First-principles data

formula, space group, system, method, remark, result
Heusler MgNi2In (110) surface, No. 225, 6.5 Å film, PET-MAD-S 1.6 (machine-learned potential), -, surface energy 1.3 J/m2
Mg4La4BiSb3O2, Amm2, -, HSE06 hybrid DFT, -, calculated E_gap 0.0 eV
K2Pd2CoS4 (110) surface, No. 69, 5.3 Å film, r2SCAN meta-GGA, -, surface energy 0.7 J/m2
Ta3Mo5, P4/mmm, -, r2SCAN meta-GGA, -, density of electronic states g(E) within roughly 0.4 eV on either side of the Fermi level 0.551 states/eV per atom
Cd2Hg2ZnS5, No. 8, -, TM, doubtful: it includes the strain energy of another functional's geometry, enthalpy of formation -0.4 eV/atom
trimagnesium dinitride (11-20) surface, No. 167, 8.1 Å film, sX-LDA, -, ionization potential 3.4 eV
In4GaAs4Sb (100) surface, No. 119, 6.5 Å film, HSE06 hybrid DFT, -, calculated E_gap 0.5 eV
Sc3Sn3Si2, No. 189, -, HSE06 hybrid DFT, -, calculated E_gap 0.0 eV
ScPd2Pb (110) surface, No. 225, 4.7 Å film, r²SCAN+rVV10, -, calculated E_gap 0.0 eV
Ca2Pt3PdSi4, No. 21, "Sb replacing Si (site 2 of 3), 1 in 12", OFR2, doubtful: it includes the strain energy of another functional's geometry, substitutional energy 1.1 eV
Tl2HgSe2, No. 14, "neutral antisite Se on the Hg sublattice, 30-atom cell", r2SCAN meta-GGA, -, mean outward NN displacement Δr around the defect 0.109 angstrom; largest host-atom relaxation distance 0.208 angstrom
TiNi2Cu (110) surface, No. 123, 6.4 Å film, r2SCAN meta-GGA, -, electron work function 4.7 eV